Calculated properties

## bare β-Si3N4(0001), F atom (in BF2; bonded to B, and to Si of the surface) of reacted BF3 (split into BF2 (on N and Si) and F (on Si)), coverage 0.67 per nm²
r2SCAN+rVV10 results
remark: the surface is metastable, as it has a lower form; other products may be lower
bond distance R(F–B): 1.44 Å
distance from adsorbate F to the bonded surface Si atom: 1.84 Å
z coordinate relative to the highest non-hydrogen atom of the slab without adsorbate: 0.9 Å

## diffusion of the pair of substitutional W and a vacancy on Al sites along the coincidence interface of Al3Sc(111) with O-terminated α-quartz SiO2(0001), 3:4 coincidence cell, rotation angle 30°, SiO2 strained by 1.7% and 1.7%
RPBE results
remark: the same calculation in r2SCAN missed its lab check; an idealized interface; the defect's lowest form includes an antisite, and might come apart; a lower structure may exist
segregation energy relative to the same defect in bulk Al3Sc (negative = favourable): -2.39 eV